HSE06-D3(BJ) on r2SCAN+rVV10 geometries predicts that a bilayer of ZrSSe (Se-Zr-S from the bottom) on PtSe₂ in AbC AcB stacking (sites labeled bottom to top, uppercase for anions and lowercase for cations, strained to the same lattice parameter) (remark: not checked against measurements) has an electrostatic potential of the top vacuum region relative to the bottom one of 169.7 mV.

HSE06-D3(BJ) on r2SCAN+rVV10 geometries predicts that an antiparallel bilayer of H-WTe2 on SnS2 in AbC AcA stacking (sites labeled bottom to top, uppercase for anions and lowercase for cations, strained to the same lattice parameter) (remark: not checked against measurements) has an electrostatic potential of the top vacuum region relative to the bottom one of 132.5 mV.